Crystal; Case; Method; Remark; Bader atomic charge q(C) in the electronic ground state [e]; net Bader charge of the core-ionized carbon atom, core-hole charge included [e]; Bader electrons gained by the adsorbate upon core-hole creation (overestimates the charge transfer)
(0001) surface of AlN with three fluorine atoms for every four outermost aluminum atoms; C atom (bonded to 3 H and Ga) of intact adsorbed GaMe3, θ = 1.00 nm⁻²; r2SCAN on r2SCAN+rVV10 geometries; "the slab has an unscreened polarization field; at best metastable, as a reacted form is lower; a bond of the surface opens"; -0.42; -1.23; 0.13